Calculated properties

Task: estimate the HSE06 + a hydrogenic model with r2SCAN's band mass result for As_S in galena (lead sulphide) (remark: spin-orbit coupling matters here, and is left out; this method missed its lab check).
Answer: transition level above valence band (0/-1) 0.00 eV and transition level below conduction band (0/-1) 0.80 eV

Q: What does HSE06 give for Pb on Al's site in alpha-Al2O3 in R-3c (net spin 0 μB at charge +1 and 1 μB at charge 0)?
A: The transition level above valence band (+1/0) is 4.16 eV and the transition level below conduction band (+1/0) is 3.96 eV.

Task: estimate the r²SCAN result for Co_Zn in zinc-blende ZnTe (in its lowest form at each charge) (remark: not checked against measurements).
Answer: transition level above valence band (0/-1) 1.20 eV, pressure coefficient of the transition level's height above the valence band (0/-1) -24 meV/GPa and pressure coefficient of the transition level's depth below the conduction band (0/-1) 125 meV/GPa

Task: estimate the HSE06 result for Sr on Hf's site next to Ti on Hf's site in HfZrO4 in Pc (an ordered alloy, in its lowest form at each charge) (remark: the pair may not be bound; not checked against measurements).
Answer: transition level above valence band (-2/-3) 4.24 eV, pressure coefficient of the transition level's height above the valence band (-2/-3) 22 meV/GPa and pressure coefficient of the transition level's depth below the conduction band (-2/-3) -11 meV/GPa

Task: estimate the DD-RSH-CAM result for a Bi atom occupying an Al lattice site in ordered AlSb0.75As0.25 in P-43m (chemically ordered alloy) (remark: spin-orbit coupling matters here, and is left out; a charge may not be stable).
Answer: transition level above valence band (+2/+1) 0.20 eV and transition level below conduction band (+2/+1) 1.27 eV

Task: estimate the r2SCAN with HSE06 band edges result for Pt_La in cubic lanthanum(III) oxide (on the 24d site with 6 O neighbours at a mean 2.45 Å) (remark: spin-orbit coupling matters here, and is left out; less sure for a partly filled d or f shell; r2SCAN misplaces the host's 4f levels; a charge may not be stable; the host's gap may be too narrow).
Answer: transition level above valence band (+1/0) 1.85 eV, transition level below conduction band (+1/0) 3.08 eV, transition level above valence band (0/-1) 2.08 eV and transition level below conduction band (0/-1) 2.84 eV

Task: estimate the HSE06 result for Al on Si's site next to C on Si's site in β-Si3N4 in P63/m (net spin 1 μB at charge 0 and 0 μB at charge -1, in a metastable form at charge 0).
Answer: transition level above valence band (0/-1) 0.85 eV and transition level below conduction band (0/-1) 4.92 eV

Q: What does HSE06 give for Be_Si in zircon (ZrSiO4) (remark: the host's gap may be too narrow)?
A: The transition level above valence band (-1/-2) is 1.58 eV and the transition level below conduction band (-1/-2) is 4.88 eV.

Q: What does dielectric-dependent range-separated hybrid r2SCAN give for Hf on Mo's site beside O on S's site in free-standing monolayer 2H-MoS2 (remark: such values missed their lab check)?
A: The transition level above valence band (+1/0) is 0.25 eV, the transition level below conduction band (+1/0) is 2.50 eV, the transition level relative to the vacuum level (+1/0) is -6.41 eV, the transition level above valence band (0/-1) is 1.21 eV, the transition level below conduction band (0/-1) is 1.54 eV and the transition level relative to the vacuum level (0/-1) is -5.45 eV.

Q: What does DD-r2SCAN give for a C_i-F_i pair in diamond cubic silicon in Fd-3m (net spin 1 μB at charge 0 and 0 μB at charge -1)?
A: The transition level above valence band (0/-1) is 0.74 eV and the transition level below conduction band (0/-1) is 0.41 eV.

Task: estimate the HSE06 on r2SCAN geometries result for Mg interstitial in a-Zn2SiO4 (mean over cells' lowest sites) (remark: not checked against measurements; a learned potential made the glass; charge or spin leaves the guest in some cells; a charge between them is left out, as it didn't stay on the guest).
Answer: transition level above valence band (+2/0) 3.36 eV

Q: What does r²SCAN give for a Sc_Al-Si_Al pair in 2H-aluminum nitride (in its lowest form at each charge) (remark: not checked against measurements)?
A: The transition level above valence band (0/-1) is 4.71 eV, the pressure coefficient of the transition level's height above the valence band (0/-1) is 19 meV/GPa and the pressure coefficient of the transition level's depth below the conduction band (0/-1) is 23 meV/GPa.